freestanding anatase (I41/amd) TiO2 (100) slab with 8 cation layers, 2×1 cell of area 72 Å², 3 O added to each side in a peroxo configuration by r2SCAN+rVV10 (remark: not checked against measurements) -> spacing between cation layers 1 and 2 (counted from the surface, mean of both faces) 1.711 Å, spacing between cation layers 2 and 3 (counted from the surface, mean of both faces) 2.009 Å, spacing between cation layers 3 and 4 (counted from the surface, mean of both faces) 1.796 Å, spacing between cation layers 4 and 5 (counted from the surface, mean of both faces) 1.972 Å
free-standing rs-AlN(110) (bulk space group Fm-3m, thickness of 10 cation layers), (2×2) surface cell of 46 Å², 2 HF adsorbed per side by r2SCAN+rVV10 (remark: not checked against measurements) -> spacing between cation layers 1 and 2 (counted from the surface, mean of both faces) 1.276 Å, spacing between cation layers 2 and 3 (counted from the surface, mean of both faces) 1.507 Å, spacing between cation layers 3 and 4 (counted from the surface, mean of both faces) 1.389 Å, spacing between cation layers 4 and 5 (counted from the surface, mean of both faces) 1.446 Å, spacing between cation layers 5 and 6 (counted from the surface, mean of both faces) 1.409 Å